With HISS, we obtain for Sb on Si's site next to interstitial Cl in diamond cubic Si [Fd-3m] (net spin 1 μB at charge +1 and 0 μB at charge 0, in a metastable form at charge 0) (remark: one charge is never the lowest (negative U); the pair isn't bound at some charges) a mass-weighted displacement ΔQ between the charge states (+1/0) of 6.50 amu^½ Å and a largest displacement of an atom between the charge states (+1/0) of 0.90 Å.
With PBEsol on HSE06 geometries, we obtain for S on O's site in InGaZnO4 [P2/m] (Ga and Zn ordered in rows, charge +1, spin 1/2, on the O site with 2 Ga and 2 Zn at a mean 2.03 Å, about Cs symmetry) (remark: this charge is never the stable one) a net spin on all the Ga atoms of 0.00 electrons, a net spin on all the In atoms of 0.00 electrons, a net spin on all the O atoms of 0.49 electrons, a net spin on all the S atoms of 0.42 electrons and a net spin on all the Zn atoms of 0.09 electrons.